[r2SCAN+rVV10] a-SiO2 terminated by OH at an areal density of 4.1 nm⁻², band of the C-C stretch of CH3 bonded to C (mixed with the N-C stretch of CH2 bonded to C and N; rock of CH3 bonded to C; the lower in wavenumber of 2 such; one mode per cell) at the reacting site before the step O-H* + O-Hf(NEtMe)3* → (O)2Hf(NEtMe)2* + HNEtMe (earlier: Hf(NEtMe)4 binds at O-H and loses NEtMe as HNEtMe), A_cell = 1.5 nm² (remark: not checked against measurements; one small patch, and a learned potential made the glass): IR intensity per cell from the dynamic dipole normal to the surface = 36 km/mol